Computed values

| compound | symmetry | case | functional | remark | result |
|---|---|---|---|---|---|
| VSn2 | P6222 | (0001) surface, 4.9 Å film | HSE06 hybrid DFT | doubtful | DOS within ~0.2 eV of EF 0.442 states/eV per atom |
| B6P2AsSb3 | #156 | V_Sb× defect (site 1 of 3), supercell of 48 atoms | TASK | - | total spin moment ms of the cell 1.034 Bohr magnetons; largest atomic spin magnetic moment 0.359 Bohr magnetons |
| BiSnIn3 | #2 | - | r2SCAN+rVV10 | - | DOS within ~0.4 eV of EF 0.382 states/eV per atom |
| Cu2AuTi | #225 | - | DFT (PBEsol) | doubtful: the cell and its end members may not have kept one structure | ΔE_mix vs. P4/mmm AuCu and P4/mmm TiCu -155.7 meV atom⁻¹ |
| Ga4CuAu3Sr2 | #21 | N_i× defect, 30-site supercell, all Δμ = 0 relative to the elemental phases | PET-OMAD-S (machine-learned potential) | - | energy of formation 0.66 eV |
| Rh5Co | P-3m1 | (10-10) surface, 6.9 Å film | DFT (PBEsol) | - | calculated bandgap energy 0.00 eV |
| GaInYLa | #99 | (110)-oriented surface, 7.8 Å thick layer | DFT-LDA | - | vacuum work function 3.72 eV |
| CuFr2F5 | #123 | - | r2SCAN meta-GGA | doubtful: the smearing may have much effect on the result | largest atomic spin magnetic moment 1.185 Bohr magnetons |
| CoFe5 | #123 | - | DFT (PBEsol) | doubtful | DOS within ~0.4 eV of EF 0.769 states/eV per atom |
| Zr2O | P42/mnm | (001) surface, 4.9 Å film | r2SCAN+D3(BJ)-ATM | - | vacuum work function 3.32 eV |
| RhRuSrSi2 | #119 | - | DFT (PBEsol) | without LO-TO splitting | maximum zone-center phonon frequency (no LO-TO splitting) 383 1/cm |
| TaMo3S4Se4 | P1 | Te substituting for Se (site 3 of 4), 1 in 8 | r2SCAN+D3(BJ) | - | DOS within ~0.4 eV of EF 0.283 states/eV per atom |
| In2Ga2BAs5 | I-4m2 | (100) surface, 4.0 Å film | r2SCAN+D3(BJ) | - | surface energy γ 0.61 J/m² |
| La4Y3AlO12 | P-1 | - | MACE-MPA-0 (machine-learned potential) | - | ΔHf -3.53 eV/atom |
| GaZn2Au2Sc | #164 | (11-20)-oriented surface, 8.9 Å thick layer | HISS | - | DOS within ~0.2 eV of EF 0.260 states/eV per atom |
| SnCaSr | #157 | V_Sn× defect (next to 6 Ca and 3 Sr), 27-site supercell, all Δμ = 0 relative to the elemental phases | r2SCAN meta-GGA | - | energy of formation 3.71 eV |